Computed values

| Crystal | System | Functional | Remark | 1σ(E_centroid) for O K-edge XAS over 32 sites [eV] | O K-edge XANES centroid over 528–548 eV, mean of the 4 sites coordinated to 2 Ga and 1 Zn, with 1 eV broadening and energies calibrated to the measured ZnO peak [eV] | O K-edge XANES centroid over 528–548 eV, mean of the 5 sites coordinated to 2 In and 1 Ga, with 1 eV broadening and energies calibrated to the measured ZnO peak [eV] | O K-edge XANES centroid over 528–548 eV, mean of the 4 sites coordinated to 1 In and 2 Ga, with 1 eV broadening and energies calibrated to the measured ZnO peak [eV] | Centroid of the O K-edge X-ray absorption spectrum between 528 and 548 eV, broadened by 1 eV, aligned to the experimental peak of ZnO and averaged over the 8 sites where O is coordinated by 1 In, 1 Ga and 1 Zn [eV] | O K-edge XANES centroid over 528–548 eV, mean of the 3 sites coordinated to 1 In and 2 Zn, with 1 eV broadening and energies calibrated to the measured ZnO peak [eV] |
|---|---|---|---|---|---|---|---|---|---|
| a-InGaZnO4 at a low density of 4.75 g/cm³ | random O atom, defect-free | r²SCAN with a full core hole | such values missed their lab check; a learned potential made the glass | 0.18 | 538.54 | 538.52 | 538.56 | 538.60 | 538.50 |